Calculated properties

## TiTa2Si2N6 in #166
the RPA on the rivals' mixture (on r2SCAN's orbitals) results
energy relative to the competing phase assemblage in the random-phase approximation: 48 meV per atom

## Pt3P4 in #7
r2SCAN+rVV10 results
cell volume per atom: 15.6 Å³/atom

## CuInO(AsO4) in #58
r2SCAN+rVV10 results
theoretical minimum vertical gap between the valence and conduction bands: 1.54 eV

## chalcopyrite ZnSnN2
DFT (PBEsol) results
net magnetization: 0.00 μB/atom